DFT results

At the DFT (r2SCAN) level, an In atom (bonded to 5 O at 2.08 to 2.21 Å) in amorphous InGaZnO4 of low density (5.24 g/cm³) (defect-free, quenched sample 4) (remark: such values missed their lab check, which had only other elements; a learned potential made the glass) shows a ¹¹⁵In C_Q of 290 MHz and a η (EFG) of 0.54.

According to r2SCAN+rVV10, the etch step (*NH)3SiF + H(g) → (*NH)2SiF• + *NH2 (H• breaking the Si-N back bond, from the N side; NH in place of three of the site's O neighbours) on hydroxylated low-cristobalite SiO2(101) with 4.9 non-geminal silanols per nm² (A = 1.63 nm² per surface cell) (remark: this method missed its lab check on barriers; semilocal DFT tends to lower or remove radicals' barriers; the saddle covers only part of the step) has a barrier height measured from the adsorbed state of 0.88 eV, an apparent activation barrier relative to the separated reactants of 0.81 eV, a reverse activation energy from an intermediate of 0.69 eV and an overall activation energy, taken as the largest climb from any state to a later one of 0.88 eV.

According to r2SCAN on HSE06 geometries, molybdenum in an interstitial position in monoclinic HfO2 [No. 14] (charge +3, spin 1/2, about C1 symmetry, nucleus: O with 1 Mo at 2.03 Å and 3 Hf at 2.14 to 2.22 Å, 2.03 Å from the atom with the most spin) has an eQV_zz/h at the ¹⁷O nucleus of -2.32 MHz and a spin-up minus spin-down electron count in the atom's Voronoi cell of 0.037 electrons.

At the rev-vdW-DF2 level, the surface reaction CH3NC(CH3)NC* + O* ⟶ CH2NC(CH3)NC* + OH* on the Ru(10-15) slab shows a C-H bond length in the transition state (breaking bond) of 1.42 Å, a H-O bond length in the transition state (forming bond) of 1.26 Å, a ν_imag of the transition state (magnitude, slab frozen) of 1455 cm^-1, a q_ads(TS), net Bader charge of -1.59 e and a change in forward activation energy on including zero-point energy of -0.17 eV.